DFT-PBEsol gives a (11-20) slab of AlB2-type HfB2 (film thickness 7.8 Å) a specific surface energy of 4.0 J m-2. DFT-PBEsol predicts that a neutral B-on-N antisite in BN (space group Cmc21) (under -3% of biaxial strain in the (10-10) plane, 32-atom cell) has an average displacement of first-nearest-neighbor atoms away from the defect site of 0.093 angstrom and a largest displacement of a host atom of 0.158 angstrom. DFT-PBEsol predicts that a neutral Al vacancy in Ru3RhAl4 (space group Im-3m) (32-atom cell) has a near-Fermi-level density of states (DOS, window half-width ≈ 0.4 eV) of 0.740 states/eV per atom. DFT-PBEsol predicts that monoclinic GaAlInB5N8 (space group Pm) has a crystal density of 4.774 g/cc, a nearest-neighbor distance averaged over all atoms of 1.626 angstrom, a length of lattice vector a of 4.767 angstrom, a b-axis length of 2.783 angstrom, a length of lattice vector c of 9.902 angstrom and a lattice parameter β (conventional cell) of 90.00 °. DFT (LDA) gives orthorhombic barium palladium oxide Ba2PdO3 (space group Immm) a near-Fermi-level density of states (DOS, window half-width ≈ 0.4 eV) of 0.234 states/eV per atom. PBE+D3(BJ) predicts that an atomically thin sheet of monoclinic titanium tin selenide TiSnSe4 (space group P2/m) (layer number N = 1) has a cleavage energy Ecl of 0.4 J m-2. DFT-r2SCAN gives a neutral Al-on-As antisite in wurtzite AlAs (space group P63mc) (72-atom cell) (remark: doubtful) a M_tot per cell of 0.500 Bohr magnetons and a largest on-site spin moment of 0.059 Bohr magnetons. DFT-PBE predicts that monoclinic iridium palladium nickel silicide Ir3Pd2Ni3Si4 (space group Pm) has a formation energy per atom of -0.5 eV atom⁻¹. PBE+D3(BJ) gives a (11-20) slab of trigonal Ga3As2Sb (space group P3m1) (film thickness 6.2 Å) (remark: doubtful: it includes the strain energy of another functional's geometry) a specific surface energy of 0.7 J m-2. DFT-PBE predicts that an As atom occupying a S lattice site in rhombohedral sodium indium sulfide NaInS2 (space group R-3m) (sublattice concentration 1/14) has a M_tot per cell of 1 Bohr magnetons and a largest on-site spin moment of 0.529 Bohr magnetons. DFT-PBE gives tetragonal ruthenium nickel silicide RuNiSi4 (space group P4/mmm) a length of lattice vector a of 3.886 angstrom, a length of lattice vector c of 5.667 angstrom, a crystal density of 5.279 g/cc, a nearest-neighbor distance averaged over all atoms of 2.376 angstrom and a minimum interatomic distance of 2.361 angstrom. DFT-r2SCAN gives the (10-11) surface of Ag4Al (space group R-3m) (10.0 Å film) a near-Fermi-level density of states (DOS, window half-width ≈ 0.2 eV) of 0.285 states/eV per atom. DFT-PBEsol predicts that a (0001) slab of hexagonal intermetallic Ag3Cd (space group P6_3/mmc) (film thickness 9.5 Å) has a WF of 4.6 eV. PET-OMAD-S (machine-learned potential) predicts that a Si atom occupying a Ga lattice site (next to 6 Ga, 2 Hf and 4 Ti) in tetragonal intermetallic HfTiGa4 (space group I-4m2) (sublattice concentration 1/16) has an energy of substitution of 0.0 eV. DFT-r2SCAN gives Sb substituting for Cd in a sheet of CdCl2 (25% Sb) a M_tot per cell of 1 Bohr magnetons and a largest on-site spin moment of 0.394 Bohr magnetons. r²SCAN+D4 gives a (110) slab of 3C-SiC (d_slab = 6.2 Å, hydrogen termination) (remark: doubtful: it includes the strain energy of another functional's geometry) a γ (relative to bulk and molecular H2) of 0.107 J m-2. MACE-MPA-0 (machine-learned potential) gives trigonal Ge2SbGaSe5 (space group P3m1) (remark: doubtful: it includes the strain energy of another functional's geometry) a formation energy per atom of -0.3 eV atom⁻¹. DFT-PBEsol gives a neutral missing Sc atom in rhombohedral yttrium scandium indium nitride YSc2In2N5 (space group R-3m) (30-atom supercell, elemental reference states) a formation energy of 9.4 eV. PET-OMat-S (machine-learned potential) predicts that trigonal Al3P2As (space group P3m1) has an elastic constant C44 of 38.89 GPa. AM05 gives a B atom occupying a Ge lattice site (site 3 of 5) in monoclinic SiGe5N8 (space group Pm) (sublattice concentration 1/10) (remark: doubtful: it includes the strain energy of another functional's geometry) an energy of substitution of 0.4 eV. DFT-r2SCAN gives a Ge atom occupying a Ga lattice site in hexagonal intermetallic Hf5Ga3 (space group P6_3/mcm) (Ge doping level: 16.7%) a near-Fermi-level density of states (DOS, window half-width ≈ 0.4 eV) of 0.563 states/eV per atom. DFT-r2SCAN predicts that a (110) slab of cubic intermetallic NbRu2Al (space group Fm-3m) (film thickness 8.7 Å) has a near-Fermi-level density of states (DOS, window half-width ≈ 0.2 eV) of 0.522 states/eV per atom. DFT-PBE predicts that an atomically thin sheet of lead sulfide PbS has a nearest-neighbor distance averaged over all atoms of 2.819 angstrom, an out-of-plane distance between the outermost atoms of 2.404 angstrom and an average distance from S to its 4 nearest neighbors of 2.819 angstrom. DFT-PBE predicts that a sheet of As4SeS5 has a CBM depth below vacuum of 3.8 eV.